hydroxylated α-cristobalite SiO2(101) (single silanols, 4.9 OH/nm²), band of the bend of OH bonded to Si (2 modes per cell) at the reacting site after the step O-MoCl4* + SiH4 → O-MoHCl3* + SiH3Cl (earlier: MoCl5 binds at O-H and loses Cl as HCl), slab model with a cell area of 1.6 nm² | PBEsol (remark: such values missed their lab check in r2SCAN+rVV10; the product may have lower forms) | intensity-weighted average harmonic wavenumber: 860 cm-1
Si(100)-(2×1), with one H on each dimer atom, band of the Si-H stretch of SiH bonded to three Si (one mode per cell) at the reacting site before the step Si-H* + B2H6 → Si-B2H5* + H2, 1.2 nm² cell | PBEsol | harmonic wavenumber: 2095 cm-1
amorphous InGaZnO4 with 6.9 OH/nm², band of the C-C stretch of CH3 bonded to C (mixed with the rock of CH3 bonded to C; antisymmetric N-C stretch of CH2 bonded to C and N; the higher in wavenumber of 2 such; one mode per cell) at the reacting site before the step O-SiH2(NEt2)* + H2O → O-SiH2(OH)* + HNEt2 (earlier: SiH2(NEt2)2 binds at O-H and loses NEt2 as HNEt2), slab model with a cell area of 1.2 nm² | rev-vdW-DF2 (remark: such values missed their lab check in r2SCAN+rVV10; one small patch, and a learned potential made the glass) | harmonic wavenumber: 1045 cm-1
β-Si3N4(0001) with 6.0 NH2/nm² and 6.0 NH/nm², band of the rock of NH2 bonded to Si (2 modes per cell) at the reacting site after the step N-H* + Si(nPr)(OMe)3 → N-Si(nPr)(OMe)2* + MeOH, slab model with a cell area of 1.5 nm² | PBEsol (remark: such values missed their lab check in r2SCAN+rVV10; the product may have lower forms) | intensity-weighted average harmonic wavenumber: 894 cm-1
3C-SiC [#216], H_{i}-V_{Si} pair, 3C polytype, charge -1, C3v symmetry, local vibrational mode: the highest of 2, mainly a stretch of C-H | r2SCAN | harmonic wavenumber: 3005 cm-1 | wavenumber ν̃ in the harmonic approximation for ²H on the defect's H site: 2203 cm-1 | wavenumber ν̃ in the harmonic approximation (C-13 rather than C-12 at a site 1.10 Å away from the defect's H): 2996 cm-1
zinc-blende GaAs [#216], N_{i} defect, charge 0, C2v symmetry, local vibrational mode: the highest of 3, mainly a stretch of As-N | r2SCAN | harmonic wavenumber: 769 cm-1 | harmonic mode frequency ω (64-site supercell, Brillouin zone sampled at one point): 764 cm-1 | harmonic vibrational frequency with the defect's ¹⁴N replaced by ¹⁵N: 746 cm-1
CuAu-I ordered In0.5Ga0.5As, H_{i}-Si_{In} pair, In and Ga in alternate (001) planes (the real alloy is mostly random), charge 0, Cs symmetry, local vibrational mode: the 4th highest of 5 | r2SCAN | harmonic wavenumber: 382 cm-1 | harmonic LVM frequency ω with ³⁰Si instead of ²⁸Si as the defect Si atom: 371 cm-1
sapphire (Al2O3), C_{Al}-C_{Al} pair, charge -2, Ci symmetry, local vibrational mode: the 2nd highest of 5, shared by the defect's C and C | HSE06 at r2SCAN's lattice (remark: its lab check passed, but had no case like this) | harmonic wavenumber: 1498 cm-1
bare Ru(0001), band of the antisymmetric C-H stretch of CH3 bonded to N (10 modes per cell) at the reacting site after the step Ti(NMe2)4 → Ti(NMe2)3* + NMe2*, 1.0 nm² cell | PBEsol (remark: such values missed their lab check in r2SCAN+rVV10; the product may have lower forms) | intensity-weighted average harmonic wavenumber: 2903 cm-1
pristine Rh(111) slab, band of the bend of CH bonded to two C and Rh (the 5th highest in wavenumber of 6 such; 2 modes per cell) at the reacting site after the step RuCp2 → Ru(C5H5)* + C5H5*, slab model with a cell area of 1.0 nm² | PBEsol (remark: such values missed their lab check in r2SCAN+rVV10; the product may have lower forms) | intensity-weighted average harmonic wavenumber: 861 cm-1
Si0.5Ge0.5(100) with every dimer's Si capped by OH and its Ge by H, the OH groups on alternate sides of the row, band of the symmetric C-H stretch of CH3 bonded to Si (3 modes per cell) at the reacting site after the step O-H* + SiMe3(NMe2) → O-SiMe3* + HNMe2, slab model with a cell area of 1.2 nm² | rev-vdW-DF2 (remark: one random arrangement of the alloy; the product may have lower forms) | intensity-weighted average harmonic wavenumber: 2922 cm-1
OH-covered monoclinic HfO2(-111) (2.3 terminal OH nm⁻², 2.3 bridging OH nm⁻²), band of the skeletal bend at Mo bonded to Cl and four O (mixed with the skeletal bend at Hf bonded to seven O; one mode per cell) at the reacting site before the step O-H* + O-MoO2Cl* → (O)2MoO2* + HCl (earlier: MoO2Cl2 binds at O-H and loses Cl as HCl), slab model with a cell area of 1.3 nm² | rev-vdW-DF2 (remark: such values missed their lab check in r2SCAN+rVV10; other bonds also changed, which the equation doesn't show; less sure, as it couples to atoms that were held) | harmonic wavenumber: 294 cm-1
zinc-blende ZnSe, In_{Zn}-Cl_{Se} pair, charge 0, Cs symmetry, local vibrational mode: the only one | r2SCAN (remark: the structure may be metastable in r2SCAN) | harmonic wavenumber: 265 cm-1 | harmonic mode frequency ω (64-site supercell, Brillouin zone sampled at one point): 266 cm-1 | ν̃_harm (³⁵Cl → ³⁷Cl at the defect's Cl): 261 cm-1
pristine Ir(111) slab, gain peak (mostly the Ir-H stretch of IrH bonded to 9 Ir) in the infrared difference spectrum (after less before, reacting groups only, field normal to the surface, 20 cm-1 line width) of the step H2O → OH* + H* (H2O dissociates at a bond to H), slab model with a cell area of 1.0 nm² | r2SCAN+rVV10 (remark: such values missed their lab check in r2SCAN+rVV10; the product may have lower forms) | harmonic wavenumber: 2134 cm-1
pristine Mo(110) slab, band of the skeletal bend at C bonded to three C and Ru (the 2nd highest in wavenumber of 3 such; 2 modes per cell) at the reacting site after the step Ru(dmbd)(CO)3 → Ru(dmbd)(CO)2* + CO* (dmbd = 2,3-dimethylbutadiene), slab model with a cell area of 1.1 nm² | r2SCAN+rVV10 (remark: such values missed their lab check in r2SCAN+rVV10; the product may have lower forms) | intensity-weighted average harmonic wavenumber: 494 cm-1 | ν̃_harm with H replaced by ²H: 434 cm-1